| Compound | Case | Theory | Remark | log10 of the uptake rate ratio of Cu(111) to SiOCH at 250 °C |
|---|---|---|---|---|
| bare Cu(111) versus methylated amorphous SiO2 (SiOCH model) with 2.8 Si-CH3 per nm² and 1.4 OH per nm² | initial uptake of TaCl5 after the inhibitor aniline (100 Pa; a full layer wherever it stays), P_prec = 10 Pa | transition-state theory on r2SCAN+rVV10 (no better than guessing on published processes) | this method missed its lab check on sticking probabilities; first steps on ideal surfaces, not a film's selectivity; one patch of a glass that a learned potential made; the slab may have a lower form; this approach missed its lab check on selectivity; uptake on SiOCH is rough | -25.1 |